Calculated properties

compound  symmetry  functional  remark  formation energy referenced to the I-42m phases of Hf3ZrO8 and Hf3SnO8 [meV atom⁻¹]
Hf6O16SnZr  Amm2, No. 38  MACE-MPA-0 (machine-learned potential)  doubtful: the reference from which the result counts may be unsound  6.726